Calculated properties

AlBN₂ (space group P3m1, trigonal), C-for-N substitution (next to 1 Al and 3 B), 12.5% C-doped, under -1% (0001) epitaxial strain
functional: DFT-PBEsol
a-axis lattice constant: 2.823 Å
c lattice constant: 4.731 Å
average distance from the dopant site to its 4 nearest neighbors: 1.779 Å
relative change in mean atomic volume: 1.050 %

Ga2ScInO6 (space group R3)
functional: DFT-PBEsol
a-axis lattice constant: 5.186 Å
c lattice constant: 14.02 Å